r2SCAN+rVV10 gives a gain peak (mostly the Si-O stretch of O bonded to Hf and Si) in the infrared difference spectrum (after less before, reacting groups only, field normal to the surface, 20 cm-1 line width) of the step O-H* + HfCp(NMe2)3 → O-Hf(NMe2)3* + CpH on α-cristobalite SiO₂(101) surface with 4.9 single silanol groups per nm² (in-plane cell area of 1.6 nm²) (remark: such values missed their lab check in r2SCAN+rVV10; the product may have lower forms) a vibrational frequency in the harmonic approximation of 1074 1/cm.
rev-vdW-DF2 gives the band of the N-H stretch of hydrogen-bonded NH2 bonded to Hf and Si (one mode per cell) at the reacting site after the step N-H* + HfCl4 → N-HfCl3* + HCl on (0001) surface of β-Si₃N₄ bearing 6.0 NH₂ and 6.0 NH per square nanometer (in-plane cell area of 1.5 nm²) (remark: such values missed their lab check in r2SCAN+rVV10; the product may have lower forms) a vibrational frequency in the harmonic approximation of 3208 1/cm.